DFT results

PBEsol run on Ni12Pt3Fe (space group #139), neutral nickel vacancy (VNi) (next to 8 Ni and 4 Pt), 32 atoms per supercell, pure elements as reference finished: formation enthalpy = 1.48 eV
optB88-vdW run on Pt2IrRuLa8 (space group #10) finished: density of states within about 0.4 eV of the Fermi energy = 1.016 states/eV per atom
r²SCAN run on Al2NiSr(110) (space group #63), 7.7-Å-thick slab finished: specific surface energy = 1.13 J/m^2
r²SCAN run on Al4GaFe7(10-10) (space group #164), 3.5-Å-thick slab finished: workfunction = 4.28 eV
r²SCAN run on Zn5Sc2Lu4Si (space group #8) finished: theoretical density = 7.991 g/cc, average nearest-neighbor distance ⟨dNN⟩ = 2.895 Å, a-axis lattice constant = 14.52 Å, length of lattice vector b = 4.814 Å, unit-cell parameter c = 6.808 Å, conventional-cell β = 90.06 degrees
r²SCAN run on Sc6Si2C(111) (space group #225), 10.0-Å-thick slab finished: specific surface energy = 1.25 J/m^2
PET-OMat-S (machine-learned potential) run on CeTiGe (space group I4/mmm), (100) surface, 4.0 Å film finished: specific surface energy = 0.96 J/m^2
HISS run on Ga2ZnPt2(100) (space group #127), 3.5-Å-thick slab finished: density of states within about 0.2 eV of the Fermi energy = 0.446 states/eV per atom
LDA run on Pb3S2Se(010) (space group #11), 8.4-Å-thick slab finished: electron affinity = 3.63 eV
r²SCAN run on ZnNiAs (space group #216), neutral arsenic vacancy (VAs), 24 atoms per supercell finished: density of states within about 0.4 eV of the Fermi energy = 0.430 states/eV per atom
PET-OMAD-S (machine-learned potential) run on Ti5AlSb2 (space group I4/mcm) finished: volume = 17.3 A^3/atom
HISS run on ZrHf3S6Se2 (space group #156), neutral sulfur vacancy (VS) (site 3 of 6), 48 atoms per supercell (remark: doubtful: a hybrid seldom loses a moment, so this one has probably kept a false state from its start) finished: calculated largest spacing between adjacent energy levels near the Fermi level = 1.181 eV, calculated energy separation between the highest filled and lowest empty states = 0.000 eV, total spin moment ms of the cell = 0.000 μ_B, largest on-site spin moment = 0.043 μ_B